Computed values

a WMo2Sb4AsTe2(211) slab (I4/mmm, tetragonal) was studied in r2SCAN+rVV10, where its surface energy γ equals 1.28 J m-2.
a Zn(OH)2·H2O(10-12) slab (P31c, trigonal) was studied in r²SCAN (remark: perhaps lowered by a distortion), where its surface energy γ equals 0.38 J m-2.
a Sc2ReAl(311) slab (Fm-3m, cubic) was studied in r²SCAN, where its surface energy γ equals 1.88 J m-2.
Within r²SCAN, a ZnGa5Al6Nb3O24(010) slab (Cm, monoclinic) is found to have a surface energy γ of 1.77 J m-2.